Calculated properties

Calculations on cubic SrTiO3 (Pm-3m) with DFT (r2SCAN) yield an energy relative to the P63/mmc phase of -46.25 meV atom⁻¹.
With SCAN, we obtain for Ag (Fm-3m) (remark: doubtful: it includes the strain energy of another functional's geometry) an energy relative to the P63/mmc phase of 0.56 meV atom⁻¹.
Calculations on AlN with PBE+D3(BJ) (remark: doubtful: it includes the strain energy of another functional's geometry) yield an energy relative to the P63/mmc phase of -93.15 meV atom⁻¹.
With rev-vdW-DF2, we obtain for rhombohedral graphite (C) (R-3m) (started as C2/m) an energy relative to the P63/mmc phase of 0.16 meV atom⁻¹.